r²SCAN gives niobium germanium carbide MAX phase a volume of 14.4 Å³ per atom. rVV10 gives TaPtS3Se [P3m1] a volume of 20.7 Å³ per atom. HSE06 gives MgHgZn2S4 [R3m] a volume of 22.1 Å³ per atom. PET-OMat-S (machine-learned potential) gives La4SnSeS2 [I-4m2] a volume of 28.9 Å³ per atom. HSE06 predicts that Cs3InCl6 [R-3] has a volume of 38.0 Å³ per atom. HSE06 predicts that dihafnium silicide (Hf2Si) [I4/mcm] (biaxial ε∥ = +2.4%, (001) plane) has a volume of 19.3 Å³ per atom. r2SCAN+D3(BJ)-ATM gives Ta2V5 [I4/mmm] a volume of 14.6 Å³ per atom. LDA gives Au3Cu5 [Cmmm] (+2.4% biaxial strain in the (001) plane) a volume of 13.3 Å³ per atom.